Simulation summary

PET-OMat-S (machine-learned potential) run on Zn₉Ni₂Hf₃ (Immm, no. 71) finished: shear modulus (VRH average) = 49.03 GPa, Hill-averaged Young's modulus = 128.8 GPa, VRH Poisson's ratio = 0.313, longitudinal acoustic velocity (polycrystalline average) = 4.341 km s⁻¹, v_t (polycrystal) = 2.263 km s⁻¹, Debye temperature from elastic constants = 303.1 K
SevenNet-l3i5 (machine-learned potential) run on La2FeMoCu2Al10 (C2) finished: shear modulus (VRH average) = 24.03 GPa, Hill-averaged Young's modulus = 66.11 GPa, largest normal-mode wavenumber at the simulation cell's Brillouin-zone center = 420.2 1/cm, energy of mixing ΔE_mix (reference states: LaFeCuAl₅ and LaMoCuAl₅, both in space group Imm2) = 4.253 meV atom⁻¹, VRH Poisson's ratio = 0.375, longitudinal acoustic velocity (polycrystalline average) = 5.057 km s⁻¹
MACE-MPA-0 (machine-learned potential) run on Cr4AuGaC2 (P-6m2) finished: shear modulus (VRH average) = 71.87 GPa, Hill-averaged Young's modulus = 190.0 GPa, c11 = 278.7 GPa, c12 = 113.9 GPa, c13 = 127.5 GPa, c33 = 306.0 GPa
EAM (force field) run on CuNi₈Co₄ (C2/m, no. 12) finished: shear modulus (VRH average) = 77.26 GPa, Hill-averaged Young's modulus = 202.2 GPa, VRH Poisson's ratio = 0.308, longitudinal acoustic velocity (polycrystalline average) = 5.601 km s⁻¹, v_t (polycrystal) = 2.947 km s⁻¹, Debye temperature from elastic constants = 440.6 K
PET-OMat-S (machine-learned potential) run on AgZr₂Sc₆ (P6̄2m, no. 189) finished: shear modulus (VRH average) = 26.59 GPa, Hill-averaged Young's modulus = 70.02 GPa, c11 = 95.53 GPa, c12 = 56.37 GPa, c13 = 38.73 GPa, c33 = 114.3 GPa
MACE-MPA-0 (machine-learned potential) run on Sc2Cu2Bi (P4/mbm) finished: shear modulus (VRH average) = 31.35 GPa, Hill-averaged Young's modulus = 82.60 GPa, c11 = 122.0 GPa, c12 = 46.60 GPa, c13 = 61.50 GPa, c33 = 96.07 GPa
PET-MAD-S 1.6 (machine-learned potential) run on In₂Ag₃Au₄ (C2/m, no. 12) finished: shear modulus (VRH average) = 15.68 GPa, Hill-averaged Young's modulus = 44.30 GPa, VRH Poisson's ratio = 0.412, longitudinal acoustic velocity (polycrystalline average) = 2.803 km s⁻¹, v_t (polycrystal) = 1.083 km s⁻¹, Debye temperature from elastic constants = 138.2 K
MACE-MPA-0 (machine-learned potential) run on Sr2ZrMnO6 (Fm-3m) (remark: not the ground state) finished: shear modulus (VRH average) = 80.78 GPa, Hill-averaged Young's modulus = 205.1 GPa, c11 = 273.7 GPa, c12 = 85.77 GPa, c44 = 73.03 GPa, VRH Poisson's ratio = 0.270
EAM (force field) run on AlAu₄Ag₄ (Cm, no. 8) finished: shear modulus (VRH average) = 32.08 GPa, Hill-averaged Young's modulus = 88.96 GPa, largest normal-mode wavenumber at the simulation cell's Brillouin-zone center = 226.9 1/cm, energy of mixing ΔE_mix (reference states: Ag₈Al and Au₈Al, both in space group I4/mmm) = -4.774 meV atom⁻¹, VRH Poisson's ratio = 0.387, longitudinal acoustic velocity (polycrystalline average) = 3.559 km s⁻¹
PET-OMat-S (machine-learned potential) run on AuPdTi₃Zr (I4/mmm, no. 139) (remark: doubtful: it relaxed to a cell whose proportions differ from the given one's by over 8%) finished: shear modulus (VRH average) = 34.47 GPa, Hill-averaged Young's modulus = 94.70 GPa, largest normal-mode wavenumber at the simulation cell's Brillouin-zone center = 273.0 1/cm, energy of mixing ΔE_mix (reference states: Zr₄PdAu and Ti₄PdAu, both in space group P4/mmm) = 25.62 meV atom⁻¹, VRH Poisson's ratio = 0.373, longitudinal acoustic velocity (polycrystalline average) = 4.519 km s⁻¹
DFT (PBEsol) run on RbAuS2 (P4/mbm) finished: shear modulus (VRH average) = 13.09 GPa, Hill-averaged Young's modulus = 33.68 GPa, c11 = 35.11 GPa, c12 = 14.42 GPa, c13 = 13.28 GPa, c33 = 109.6 GPa
BLYP run on Li₂FrAs (Pmmn, no. 59) finished: shear modulus (VRH average) = 8.19 GPa, Hill-averaged Young's modulus = 20.80 GPa, VRH Poisson's ratio = 0.271, longitudinal acoustic velocity (polycrystalline average) = 2.465 km s⁻¹, v_t (polycrystal) = 1.382 km s⁻¹
DFT (PBEsol) run on CaS2 (Immm) finished: shear modulus (VRH average) = 12.94 GPa, Hill-averaged Young's modulus = 35.68 GPa, VRH Poisson's ratio = 0.379, longitudinal acoustic velocity (polycrystalline average) = 5.088 km s⁻¹, v_t (polycrystal) = 2.248 km s⁻¹, Debye temperature from elastic constants = 267.5 K
DFT (PBEsol) run on IrAsTe (Pmn21) finished: shear modulus (VRH average) = 82.78 GPa, Hill-averaged Young's modulus = 209.3 GPa, VRH Poisson's ratio = 0.264, longitudinal acoustic velocity (polycrystalline average) = 4.899 km s⁻¹, v_t (polycrystal) = 2.774 km s⁻¹, Debye temperature from elastic constants = 336.6 K
SevenNet-0 (machine-learned potential) run on CoFeCuGe₂ (Pmma, no. 51) finished: shear modulus (VRH average) = 47.09 GPa, Hill-averaged Young's modulus = 126.5 GPa, VRH Poisson's ratio = 0.343
SevenNet-0 (machine-learned potential) run on Ge₄SnSiN₈ (R3m, no. 160) finished: shear modulus (VRH average) = 116.2 GPa, Hill-averaged Young's modulus = 295.5 GPa, c11 = 391.1 GPa, c12 = 145.0 GPa, c13 = 115.3 GPa, c33 = 409.2 GPa